## 12-formula-unit anatase TiO2 cell containing 2 Bi_Ti and 1 oxygen vacancy (V_O), energetically preferred among sampled configurations, mechanically free, P1 structure
r2SCAN+rVV10 results
remark: not checked against measurements; the anatase cell is partly reconstructed
average bond length at the Bi sites: 2.266 angstrom
d_min of Bi bonds: 2.108 angstrom
CN_eff(Bi): 5
maximum displacement of bismuth atoms from their ideal sites: 0.49 angstrom
average bond length at the Ti sites: 1.913 angstrom
d_min of Ti bonds: 1.733 angstrom